| compound | space group | case | theory | density of states within about 0.4 eV of the Fermi energy [states/eV per atom] |
|---|---|---|---|---|
| Pd3In | Pm-3m, #221 | gold incorporated on the indium sublattice (Au_In), 1 in 8 | HSE06 | 0.501 |